{"formula": "monoclinic ordered SrPdAuSi1.5Ge0.5", "sg": "C2", "xc": "DFT (r2SCAN)", "mean distance from Si to its 5 nearest neighbours [Å]": 2.505, "mean distance from Ge to its 5 nearest neighbours [Å]": 2.607}
{"formula": "CaPdRuSiGe", "sg": "C2221", "xc": "DFT (r2SCAN)", "mean distance from Si to its 5 nearest neighbours [Å]": 2.419}